wurtzite GeC (P63mc) by GGA-PBEsol -> modulus of rigidity (Hill average) 154.2 GPa, isotropic Young's modulus in the Voigt–Reuss–Hill (VRH) scheme 362.3 GPa, highest Γ-point phonon frequency of the simulation cell 753.6 cm⁻¹, alloy formation energy referenced to the P63/mmc phases of germanium and carbon 342.4 meV/atom, Hill-averaged Poisson ratio 0.175, longitudinal wave speed c<sub>L</sub> in a polycrystal 8.131 km/s
CaCdSe2 (P4/mmm) by r²SCAN -> formation energy from the elements -1.45 eV/atom